{"formula": "monoclinic CuAsO₄", "sg": "C2/c, #15", "xc": "r2SCAN+U", "modulus of rigidity (G) [GPa]": 23, "Young's modulus E [GPa]": 56}